{"compound": "bixbyite In2O3", "space_group": "Ia-3", "system": "Te on O's site, charge +1, spin 1/2, about C1 symmetry", "method": "HSE06 hybrid DFT", "remark": "this charge is never the stable one", "total net spin on indium atoms [electrons]": 0.13, "total net spin on oxygen atoms [electrons]": 0.51, "total net spin on tellurium atoms [electrons]": 0.36}